According to GGA-PBEsol, Rb2K3AgO2Te (space group Pmm2) has a bulk modulus of 23 GPa.

At the GGA-PBEsol level, trigonal dititanium carbide (space group R-3m) shows a bulk modulus of 144 GPa.

According to PET-OMat-S+D3(BJ) (machine-learned potential), RbSe2Ta (space group P-6m2) has a bulk modulus of 66 GPa.

According to GGA-PBEsol, ScMnFe3Co (space group R3m) has a bulk modulus of 163 GPa.